PW6B95-D3(BJ)//ωB97X-D3(BJ) gives the gas-phase oxidative addition Rh(CH2CHCH2)(CO) + CH3OH → RhH(CH2CHCH2)(CH3O)(CO) (remark: the same calculation in ωB97M-V missed its lab check on activation energies) an activation enthalpy at 298 K (from separated reactants, singlet path) of 50.2 kJ/mol.
r²SCAN+rVV10//rev-vdW-DF2 predicts that the reaction NiCp2(g) → Ni(s) + 5/3 C6H6(g) (remark: this method missed its lab check, putting depositions too far uphill) has an electronic reaction energy of -1.95 eV, a reaction free energy with each gas at 1 bar (200 °C) of -2.21 eV, a reaction free energy with each gas at 1 bar (300 °C) of -2.27 eV and a reaction free energy with each gas at 1 bar (400 °C) of -2.33 eV.
DFT-r2SCAN gives a Zn atom (bonded to 3 O and 1 H; to 4 O without the defect; 1.94 Å from the defect) at an O vacancy holding one H (charge +1; as H on metal; the missing O was bonded to 1 Ga and 3 Zn; nearest metals Ga at 1.8 Å, Zn at 2.0 Å, Zn at 2.3 Å, Zn at 3.1 Å and Ga at 3.4 Å) in amorphous Ga-Zn oxide (Ga:Zn = 1:2) (remark: such values missed their lab check; a learned potential made the glass; includes a lasting rearrangement of the glass) a quadrupole coupling C_Q of ⁶⁷Zn of 38.2 MHz and a field-gradient asymmetry η of 0.54.
harmonic transition-state theory on optB88-vdW//rev-vdW-DF2 predicts that the reaction Ru(CH2CHCHCH2)(PhEt)* → Ru(cyclo[C(CHCH3)CHCHCHCHCH])(CH2CHCHCH2)* + H* on Ru(0001) precovered with 0.6 PhEt per nm² (1.59 nm² cell, PhEt: ethylbenzene) (remark: the same calculation in rev-vdW-DF2 missed its lab check on clean surfaces' barriers; a bond is so stretched that an adsorbate may be little more than its pieces; the barrier may be far too high, as the path may not begin at the reactant's lowest pose; may be too fast, as any rise to the separated fragments isn't counted) has a log10 of the forward rate constant in s⁻¹ (200 °C) of 5.9, a log10 of the forward rate constant in s⁻¹ (300 °C) of 7.0 and a log10 of the forward rate constant in s⁻¹ (400 °C) of 7.8.